Computed values

Within HSE06, cubic perovskite BaTiO₃ (relaxed from Pmmm) is found to have a calculated smallest direct gap of 3.227 eV. When BaTiO3 (Pm-3m) is measured, the band gap is 3.41 eV (thermal gap from high-temperature equilibrium conductivity (above 600 C), conductivity minimum vs PO2). Within LDA, Hg2OI (C2/c) (+1.6% uniaxial strain along [100]) is found to have a calculated smallest direct gap of 0.949 eV.